Calculated properties

Compound & System & Theory & Remark & Pd 3d5/2 core-level binding energy (CLBE, Fermi-level reference, aligned to one measured peak) [eV] & ΔBE(Pd 3d5/2) vs. the substrate peak [eV] \\
\hline
adsorbate-free Pd(111) & surface Pd atom (bonded to 9 Pd, and to N of the adsorbate; 0.2 Å above the adsorbate-free surface's top heavy atom) beside intact adsorbed SiMe3(NMe2), at a coverage of 0.95/nm² & PBEsol ΔSCF on r2SCAN+rVV10 geometries & its lab check passed, but had no case like this & 335.08 & 0.00 \\